{"formula": "unimolecular decomposition of Al(CF3)Cl2(g) to Al(CF3)Cl(g) and Cl(g)", "xc": "r2SCAN-D4//ωB97X-D3(BJ)", "remark": "not checked against measurements", "BDE at 0 K [eV]": 4.91}
{"formula": "gas-phase dissociation SiH3(CH2SiMe3) → SiH2(CH2SiMe3) + H", "xc": "PBE0-D3(BJ)//ωB97X-D3(BJ)", "remark": "not checked against measurements", "BDE at 0 K [eV]": 3.68}
{"formula": "dissociation of gaseous AuI into Au and I atoms", "xc": "CCSD(T)//ωB97X-D3(BJ)", "remark": "not checked against measurements; includes a large, rough spin-orbit shift", "BDE at 0 K [eV]": 2.31}
{"formula": "gas-phase dissociation YCl3(OMe2) → YCl3 + Me2O", "xc": "ωB97M-V//ωB97X-D3(BJ)", "remark": "not checked against measurements", "BDE at 0 K [eV]": 1.43}
{"formula": "gas-phase dissociation Sr(C5Me5) → Sr + C5Me5", "xc": "B2GP-PLYP-D3(BJ)//ωB97X-D3(BJ)", "remark": "not checked against measurements", "BDE at 0 K [eV]": 2.72}
{"formula": "the gas-phase dissociation SiH3(NSi2H6) → SiH3 + NSi2H6", "xc": "r2SCAN-D4//ωB97X-D3(BJ)", "remark": "not checked against measurements", "BDE at 0 K [eV]": 4.29}
{"formula": "gas-phase dissociation RuCpCl(CO)2 → RuCl(CO)2 + Cp", "xc": "B2GP-PLYP-D3(BJ)//ωB97X-D3(BJ)", "remark": "not checked against measurements", "BDE at 0 K [eV]": 3.76}
{"formula": "the gas-phase dissociation AsHBr → AsH + Br", "xc": "B2GP-PLYP-D3(BJ)//ωB97X-D3(BJ)", "remark": "not checked against measurements", "BDE at 0 K [eV]": 2.57}
{"formula": "unimolecular decomposition of RhO3(g) to RhO2(g) and O(g)", "xc": "r2SCAN-D4//ωB97X-D3(BJ)", "remark": "not checked against measurements; the double hybrid and the other functionals disagree", "BDE at 0 K [eV]": 3.74}
{"formula": "gas-phase dissociation Sn(OMe)3 → Sn(OMe)2 + OCH3", "xc": "CCSD(T)//ωB97X-D3(BJ)", "remark": "not checked against measurements", "BDE at 0 K [eV]": 1.23}
{"formula": "the gas-phase dissociation MoCpMe2 → MoCpMe + CH3", "xc": "B2GP-PLYP-D3(BJ)//ωB97X-D3(BJ)", "remark": "not checked against measurements; a ground state's spin is unsure", "BDE at 0 K [eV]": 2.24}
{"formula": "gas-phase dissociation Mo(CO)4(SMe2) → Mo(CO)4 + Me2S", "xc": "B2GP-PLYP-D3(BJ)//ωB97X-D3(BJ)", "remark": "not checked against measurements", "BDE at 0 K [eV]": 1.62}